Computed values

Task: estimate the r2SCAN result for orthorhombic NiBi$_{3}$ [Pnma].
Answer: net spin moment 0.00 μB per atom

Q: What does r2SCAN give for monoclinic AgCrGeS$_{4}$ [C2/m]?
A: The net spin moment is 0.00 μB per atom.

Task: estimate the PBEsol result for zinc-blende InSb.
Answer: net spin moment 0.00 μB per atom

Task: estimate the r2SCAN+rVV10 result for KCuTe2 [P4/nmm].
Answer: net spin moment 0.00 μB per atom

Q: What does r2SCAN give for hexagonal Zr$_{5}$C$_{3}$S [P6$_{3}$mc]?
A: The net spin moment is 0.00 μB per atom.

Q: What does r2SCAN+rVV10 give for SbSeI [F-43m]?
A: The net spin moment is 0.00 μB per atom.

Q: What does r2SCAN+rVV10 give for rhombohedral BaCS$_{3}$ [R3m]?
A: The net spin moment is 0.00 μB per atom.

Task: estimate the r2SCAN result for tetragonal LiY$_{2}$Zn$_{2}$ [P4/mbm].
Answer: net spin moment 0.06 μB per atom